Computed values

amorphous InGaZnO4, O atom (neighbours Ga at 1.89 Å (which has 5 O), In at 2.07 Å (6 O), In at 2.28 Å (6 O), In at 2.52 Å (6 O)), defect-free, quenched sample 1 by HSE06 ΔSCF on r2SCAN geometries (remark: not checked against measurements; a learned potential made the glass) -> EB(O 1s) − ⟨EB(O 1s, defect-free film)⟩ -0.44 eV